Calculated properties

the aqueous cleavage of the Ge-Si bond of GeH(GeH3)2-SiH3 (a cluster model of SiGe) by HF2⁻ (3 further explicit waters, etchant at 1 mol/L, direct path with no adduct) was studied in PBE0-D3(BJ)/SMD//B3LYP-D4 (remark: this method missed its lab check), where its G_rel of the reactant complex (RC) at 25 °C, with the infinitely separated reactants set to zero equals 31.6 kJ/mol, its free energy at 25 °C of the bond-cleaved intermediate with a new group on the centre, relative to the isolated reactants equals 182.2 kJ/mol, its Gibbs free energy of TS2 (Ge–O bond formation and 2 H transfers) relative to the separated reactants at 25 °C equals 182.9 kJ/mol and its Gibbs energy ΔG of the post-reactive complex relative to the reactants at infinite separation (25 °C) equals 54.9 kJ/mol. Within PBE0-D3(BJ)/SMD//B3LYP-D4, the aqueous oxidation of the Si-Si bond of SiH2(OH)-Si(OH)3 (a cluster model of silicon) by H2O2 (3 further explicit waters, etchant at 1 mol/L, multistep oxidation) (remark: this method missed its lab check) is found to have a G_rel of the reactant complex (RC) at 25 °C, with the infinitely separated reactants set to zero of 6.4 kJ/mol, a Gibbs energy of the addition intermediate at 25 °C measured from the isolated reactants of 69.2 kJ/mol, a ΔG‡ of TS2 for Si–O formation with Si–Si cleavage, O–O cleavage and H transfer at 25 °C, measured from the separated reactants of 73.7 kJ/mol and a Gibbs energy ΔG of the post-reactive complex relative to the reactants at infinite separation (25 °C) of -559.4 kJ/mol. the hafnium silicate model compound Si(OH)3-OHf(OH)3 undergoing Si–O cleavage by HF2⁻ in aqueous medium (with 3 extra explicit water molecules and 1 M etchant, via an associative route) was studied in ωB97M-V/C-PCM//B3LYP-D4 (remark: this method missed its lab check; includes the metal's uptake of water; the metal may hold too few waters; forms with a further bridge, which can be much lower, were left out), where its G_rel of the reactant complex (RC) at 25 °C, with the infinitely separated reactants set to zero equals -70.7 kJ/mol, its G_rel of the Si–F bond-forming, H-transfer transition state TS1 (25 °C, zero at separated reactants) equals -23.0 kJ/mol, its Gibbs energy of the addition intermediate at 25 °C measured from the isolated reactants equals -51.4 kJ/mol, its Gibbs free energy change ΔG on going from the separated reactants to the second TS (Si–O scission) at 25 °C equals -49.2 kJ/mol and its Gibbs energy ΔG of the post-reactive complex relative to the reactants at infinite separation (25 °C) equals -99.4 kJ/mol. Within ωB97M-V/C-PCM//B3LYP-D4, the breaking of the silicon-silicon bond in Si(SiH3)2(OH)-SiH3 (a molecular model of silicon) by liquid water (1 further explicit water, in pure water, direct path with no adduct) (remark: this method missed its lab check) is found to have a G_rel of the reactant complex (RC) at 25 °C, with the infinitely separated reactants set to zero of 13.4 kJ/mol, a Gibbs energy of the transition state relative to the separated reactants (Si-O forms, Si-Si breaks and H transfer, 25 °C) of 133.8 kJ/mol and a Gibbs energy ΔG of the post-reactive complex relative to the reactants at infinite separation (25 °C) of -73.0 kJ/mol. the hydrolysis of the Si–H bond of SiH3-H in water (+3 explicit H2O, pure H2O, direct, no adduct) was studied in PBE0-D3(BJ)/SMD//B3LYP-D4 (remark: this method missed its lab check), where its G_rel of the reactant complex (RC) at 25 °C, with the infinitely separated reactants set to zero equals 15.6 kJ/mol, its free energy barrier measured from the isolated reactants at 25 °C for forming Si–O and breaking Si–H with 4 H transfers equals 117.8 kJ/mol and its Gibbs energy ΔG of the post-reactive complex relative to the reactants at infinite separation (25 °C) equals -35.6 kJ/mol. the breaking of the Ge-Si bond in a cluster model of SiGe, Ge(GeH3)(SiH3)(OH)-SiH3, on reaction with HF2⁻ in the aqueous phase (1 M etchant, +3 explicit H2O, direct reaction, no adduct formed) was studied in ωB97M-V/SMD//B3LYP-D4 (remark: this method missed its lab check), where its G_rel of the reactant complex (RC) at 25 °C, with the infinitely separated reactants set to zero equals 20.0 kJ/mol, its free energy at 25 °C of the bond-cleaved intermediate with a new group on the centre, relative to the isolated reactants equals 135.1 kJ/mol, its TS2 free energy vs. free reactants (3 H transfers, 25 °C) equals 142.6 kJ/mol and its Gibbs energy ΔG of the post-reactive complex relative to the reactants at infinite separation (25 °C) equals -13.3 kJ/mol. Within DLPNO-CCSD(T)/CBS//B3LYP-D4 plus ωB97M-V/SMD solvation, the breaking of the Si-N bond in a cluster model of SiCN, Si(CH3)(OH)2-NHSiH3, on reaction with HF in the aqueous phase (with 3 extra explicit water molecules and 1 M etchant, via an associative route) (remark: this method missed its lab check) is found to have a G_rel of the reactant complex (RC) at 25 °C, with the infinitely separated reactants set to zero of 37.5 kJ/mol, a relative Gibbs energy of TS1 (Si-F formation, 25 °C, separated reactants taken as zero) of 55.4 kJ/mol, a Gibbs energy of the addition intermediate at 25 °C measured from the isolated reactants of -1.8 kJ/mol, a Gibbs free energy change ΔG on going from the separated reactants to the second TS (Si–N scission) at 25 °C of 6.6 kJ/mol and a Gibbs energy ΔG of the post-reactive complex relative to the reactants at infinite separation (25 °C) of -33.2 kJ/mol. the aqueous cleavage of the Si-O bond of Si(CH3)3-OSiH3 (a cluster model of a low-k organosilicate) by water (helped by NH4⁺) (1 M etchant, +3 explicit H2O, direct reaction, no adduct formed) was studied in PBE0-D3(BJ)/SMD//B3LYP-D4 (remark: this method missed its lab check), where its G_rel of the reactant complex (RC) at 25 °C, with the infinitely separated reactants set to zero equals 25.3 kJ/mol, its Gibbs energy of the transition state relative to the separated reactants (Si-O forms, Si-O breaks and H transfer, 25 °C) equals 120.1 kJ/mol and its Gibbs energy ΔG of the post-reactive complex relative to the reactants at infinite separation (25 °C) equals 33.2 kJ/mol.